tetragonal VPt6Sn (P4/mmm) | DFT-r2SCAN | 5p-projected electron count per Sn site in the occupied bands 2.6 | normalized first moment of the occupied Sn 5p projected density of states about EF -5.44 eV
La2Sc3In4 (P21/c) | DFT-r2SCAN | 5d-projected electron count per La site in the occupied bands 2.1 | normalized first moment of the occupied La 5d projected density of states about EF -1.48 eV | 4f-projected electron count per La site in the occupied bands 0.1 | normalized first moment of the occupied La 4f projected density of states about EF -0.84 eV | 3d-projected electron count per Sc site in the occupied bands 1.6 | normalized first moment of the occupied Sc 3d projected density of states about EF -1.05 eV
monoclinic C10H7ClN2 (P21/c) | r2SCAN+rVV10 | 3p-projected electron count per Cl site in the occupied bands 5.1 | chlorine 3p band centre (filled states only, valence band top at zero) -3.76 eV
SrFe(AsO4)2 (C2/m) | r2SCAN+U | 3d-projected electron count per Fe site in the occupied bands 5.6 | iron 3d band centre (filled states only, valence band top at zero) -5.69 eV | 4s-projected electron count per As site in the occupied bands 0.5 | arsenic 4s band centre (filled states only, valence band top at zero) -8.46 eV | 4p-projected electron count per As site in the occupied bands 1.2 | arsenic 4p band centre (filled states only, valence band top at zero) -4.54 eV
hexagonal SrSb2O6 (P63/mcm) | DFT-r2SCAN | 5s-projected electron count per Sb site in the occupied bands 0.7 | antimony 5s band centre (filled states only, valence band top at zero) -7.39 eV | 5p-projected electron count per Sb site in the occupied bands 1.1 | antimony 5p band centre (filled states only, valence band top at zero) -3.99 eV | 2p-projected electron count per O site in the occupied bands 5.1 | oxygen 2p band centre (filled states only, valence band top at zero) -1.85 eV
orthorhombic C5H10ClNO (P212121) | r2SCAN+rVV10 | 2p-projected electron count per C site in the occupied bands 2.8 | carbon 2p band centre (filled states only, valence band top at zero) -4.61 eV | 1s-projected electron count per H site in the occupied bands 0.6 | hydrogen 1s band centre (filled states only, valence band top at zero) -4.66 eV | 2p-projected electron count per O site in the occupied bands 4.6 | oxygen 2p band centre (filled states only, valence band top at zero) -4.92 eV
tetragonal CsRbPaO4 (I4mm) | DFT-r2SCAN | 5f-projected electron count per Pa site in the occupied bands 1.6 | normalized first moment of the occupied Pa 5f projected density of states about EF -1.62 eV | 2p-projected electron count per O site in the occupied bands 4.7 | normalized first moment of the occupied O 2p projected density of states about EF -1.78 eV
triclinic Tl2GeF7 (P1) | DFT-r2SCAN | 4p-projected electron count per Ge site in the occupied bands 0.7 | germanium 4p band centre (filled states only, valence band top at zero) -4.89 eV | 2p-projected electron count per F site in the occupied bands 5.6 | fluorine 2p band centre (filled states only, valence band top at zero) -2.84 eV
orthorhombic Ag2BiF6 (Pmn21) | DFT-r2SCAN | 4d-projected electron count per Ag site in the occupied bands 9.6 | normalized first moment of the occupied Ag 4d projected density of states about EF -2.00 eV | 6s-projected electron count per Bi site in the occupied bands 1.9 | normalized first moment of the occupied Bi 6s projected density of states about EF -8.29 eV | 6p-projected electron count per Bi site in the occupied bands 0.9 | normalized first moment of the occupied Bi 6p projected density of states about EF -5.24 eV
orthorhombic CaIn2GaSn (Cmcm) | DFT-r2SCAN | 4p-projected electron count per Ga site in the occupied bands 1.9 | normalized first moment of the occupied Ga 4p projected density of states about EF -2.99 eV | 5s-projected electron count per Sn site in the occupied bands 1.6 | normalized first moment of the occupied Sn 5s projected density of states about EF -6.85 eV | 5p-projected electron count per Sn site in the occupied bands 2.8 | normalized first moment of the occupied Sn 5p projected density of states about EF -2.58 eV
monoclinic CoNi2RhIr (P21/m) | DFT-r2SCAN | 3d-projected electron count per Co site in the occupied bands 7.6 | normalized first moment of the occupied Co 3d projected density of states about EF -3.00 eV | 3d-projected electron count per Ni site in the occupied bands 8.8 | normalized first moment of the occupied Ni 3d projected density of states about EF -2.18 eV | 4d-projected electron count per Rh site in the occupied bands 8.3 | normalized first moment of the occupied Rh 4d projected density of states about EF -3.12 eV
triclinic BaCuPd2F8 (P-1) | r2SCAN+U | 2p-projected electron count per F site in the occupied bands 5.7 | fluorine 2p band centre (filled states only, valence band top at zero) -4.27 eV
Ag8Sb5As3S16 (P1) | DFT-r2SCAN | 4d-projected electron count per Ag site in the occupied bands 9.9 | silver 4d band centre (filled states only, valence band top at zero) -3.18 eV | 5s-projected electron count per Sb site in the occupied bands 1.8 | antimony 5s band centre (filled states only, valence band top at zero) -8.67 eV | 5p-projected electron count per Sb site in the occupied bands 2.4 | 4s-projected electron count per As site in the occupied bands 1.8
trigonal Rb2Fe4O7 (P-31m) | r2SCAN+U | 4p-projected electron count per Rb site in the occupied bands 5.9 | rubidium 4p band centre (filled states only, valence band top at zero) -10.36 eV | 3d-projected electron count per Fe site in the occupied bands 5.7 | iron 3d band centre (filled states only, valence band top at zero) -5.53 eV | 2p-projected electron count per O site in the occupied bands 5.2 | oxygen 2p band centre (filled states only, valence band top at zero) -2.73 eV
hexagonal La3AgIn3Ge2 (P-62m) | DFT-r2SCAN | 5d-projected electron count per La site in the occupied bands 2.2 | normalized first moment of the occupied La 5d projected density of states about EF -2.20 eV | 4f-projected electron count per La site in the occupied bands 0.1 | normalized first moment of the occupied La 4f projected density of states about EF -1.61 eV | 4d-projected electron count per Ag site in the occupied bands 9.7 | normalized first moment of the occupied Ag 4d projected density of states about EF -5.45 eV
La3RhIn (C2/m) | DFT-r2SCAN | 5s-projected electron count per In site in the occupied bands 1.2 | normalized first moment of the occupied In 5s projected density of states about EF -5.32 eV | 5p-projected electron count per In site in the occupied bands 2.1 | normalized first moment of the occupied In 5p projected density of states about EF -1.31 eV